Simulation summary

W(C6H6)2/(CH3)2NNH2 process for W, W(C6H6)2(g) + 6 (CH3)2NNH2(g) → W(s) + 6 CH3NCH2(g) + 6 HCN(g) + 6 CH4(g) / CCSD(T) with measured sublimation enthalpies / reaction enthalpy at 298 K -0.73 eV